## SrPtF<sub>5</sub> (space group C2/c, no. 15)
r2SCAN meta-GGA results
Pt–F nearest-neighbor distance: 1.96 angstrom
Sr–F nearest-neighbor distance: 2.36 angstrom

## TlIO2Cl2 (space group Cmcm)
r2SCAN+rVV10 results
calculated lowest direct energy gap with spin–orbit effects: 1.97 eV

## ScPdAl<sub>4</sub> (space group Cmcm, no. 63)
r2SCAN meta-GGA results
real dielectric function ε<sub>1</sub>(633 nm): 0.04
imaginary permittivity ε″ at 633 nm: 29

## Y<sub>4</sub>Ag<sub>3</sub>Ga (space group R-3m, no. 166)
r2SCAN meta-GGA results
single-crystal elastic constant C11: 116 GPa
single-crystal elastic constant C12: 53.9 GPa
single-crystal elastic constant C13: 48.1 GPa
single-crystal elastic constant C33: 118 GPa
single-crystal elastic constant C44: 26.5 GPa
single-crystal elastic constant C14: -8.4 GPa

## ZrRh<sub>2</sub>In<sub>2</sub> (space group P-3m1, no. 164)
r2SCAN meta-GGA results
E<sub>form</sub>: -0.63 eV per atom

## La<sub>2</sub>IrSn<sub>2</sub> (space group C2/m, no. 12)
r2SCAN meta-GGA results
Drude plasma frequency: 2.36 eV
rms Fermi velocity ⟨v_F²⟩^(1/2): 3.69 ×10⁵ m/s
product of electrical resistivity ρ and carrier mean free path λ: 34.8 ×10⁻¹⁶ Ω m²
minimum plasma frequency: 1.52 eV
max. plasma freq.: 3.28 eV
figure of merit ρλ along the optimal transport axis: 19.6 ×10⁻¹⁶ Ω m²

## C<sub>20</sub>H<sub>20</sub>MnN<sub>2</sub>O<sub>8</sub> (space group P-1, no. 2)
HSE06 hybrid DFT results
calculated electronic band gap: 2.31 eV

## α-PbGe<sub>4</sub>O<sub>9</sub>
r2SCAN meta-GGA results
Ge–O nearest-neighbor distance: 1.74 angstrom
Pb–O nearest-neighbor distance: 2.64 angstrom

## Ra<sub>5</sub>SiI<sub>5</sub> (space group C2/m, no. 12)
r2SCAN+rVV10 results
Ra–Si nearest-neighbor distance: 3.29 angstrom
Ra–I nearest-neighbor distance: 3.57 angstrom

## Fe<sub>2</sub>NbSe<sub>3</sub> (space group P2<sub>1</sub>/m, no. 11)
r2SCAN+rVV10 results
magnetization: 0.46 T
electron spin polarisation at ε<sub>F</sub>: -49 %

## CoF<sub>3</sub> (space group C2/c, no. 15)
r2SCAN+U shifted to the HSE06 gap results
static refractive index n(0): 1.69
electronic dielectric constant: 2.86
index of refraction at 589 nm: 1.74
optical birefringence (λ → ∞): 0.082
optical birefringence at 589 nm: 0.094
Abbe number (ν<sub>d</sub>): 19
measured: CoF3 (R-3c): refractive index 1.703 (at 589 nm, middle principal value)

## Hf<sub>4</sub>Zr<sub>3</sub>In (space group Immm, no. 71)
r2SCAN meta-GGA results
mean atoms-in-molecules (AIM) charge on Hf: 0.00 e
mean atoms-in-molecules (AIM) charge on Zr: 0.48 e
mean atoms-in-molecules (AIM) charge on In: -1.43 e

## Ag5SF5 (space group C2/m)
r2SCAN meta-GGA results
VLT (10 nm film): 80 %
width of the hyperbolic region: 0.36 eV
avg. Im ε<sub>inter</sub> for λ from 800 to 2500 nm: 5.6

## AgAsO<sub>3</sub> (space group C2/m, no. 12)
r2SCAN shifted to the HSE06 gap results
refractive index along the b axis at 589 nm: 2.04
principal refractive index at 589 nm (axis inclined 19° to c): 2.09
real part of the refractive index at 589 nm with the electric field 41° off the a axis: 2.15

## Sr<sub>2</sub>Ca<sub>2</sub>Bi<sub>2</sub>Se (space group I4/mmm, no. 139)
HSE06 hybrid DFT results
calculated electronic band gap: 0.95 eV

## UC10O2N2H10Cl4 (space group P-1)
r2SCAN+rVV10 results
effective mass of holes at 18° to the bc-plane normal: 2.6 m_e
hole mass along an axis tilted 10° from [1−11]: 4.5 m_e
hole mass along an axis tilted 11° from [011]: 37 m_e